Simulation summary

orthorhombic Ba2Ge in No. 62, at T = 600 K; r2SCAN; lattice thermal conductivity along the a axis: 0.46 W/m·K; lattice thermal conductivity along the b axis: 0.46 W/m·K; lattice thermal conductivity along [001]: 0.48 W/m·K
Ruddlesden-Popper Zr3Ba4S10 in No. 139; r2SCAN+rVV10 (remark: without LO-TO splitting); highest-frequency Γ mode without LO–TO splitting: 407 cm⁻¹
indium β-alumina (Al11InO17), p-type transport; HSE06 + spin-orbit coupling; maximum S²σ/τ at room temperature: 9.8 ×10¹⁰ W/(m K² s); maximum S²σ/τ at 600 K: 13 ×10¹⁰ W/(m K² s); maximum S²σ/τ at 900 K: 13 ×10¹⁰ W/(m K² s)
orthorhombic Pr4O8PCl in No. 31; r2SCAN; optical permittivity ε_opt: 3.67; lattice contribution to the permittivity ε_latt: 13.6; index of refraction (n): 1.92; birefringence: 0.095; reflectance in the transparent region below the gap: 0.099; electronic polarizability α_e: 25.4 Å³ per formula unit